DFT results

Ti3GaAl2 in C2/m by SevenNet-0 (machine-learned potential) → average volume per atom 16.0 Å³/atom
trigonal KBiS2 (10-10) surface in P-3m1, slab thickness = 7.0 Å by HSE (remark: doubtful: it includes the strain energy of another functional's geometry) → surface energy σ 0.23 J/m^2
rhombohedral Ta3W in R-3m by PET-MAD-S 1.6 (machine-learned potential) → formation energy -0.03 eV/atom
trigonal La6RhCo2 (11-20) surface in P-31m, slab thickness = 10.4 Å by GGA-PBEsol → surface energy σ 0.92 J/m^2
orthorhombic Cu2GeSSe2 (100) surface in Cmc21, slab thickness = 17.3 Å by vdW-DF2 (remark: doubtful: it includes the strain energy of another functional's geometry) → surface energy σ 0.22 J/m^2
PdTeI in P42/mmc, (001) surface, 5.6 Å film by HSE → E_vac − E_F 5.12 eV
CoPtNi2 in P4/mmm by LDA → formation energy -0.04 eV/atom
orthorhombic Sb2S3, B_Sb (3-fold site), substitution level 1/24 by rVV10 → computed widest gap in the density of states around E_F 1.191 eV, computed HOMO-LUMO energy gap ΔE_HL 1.191 eV [measured: undoped Sb2S3 (Pnma): band gap = 1.7 eV (0 K)]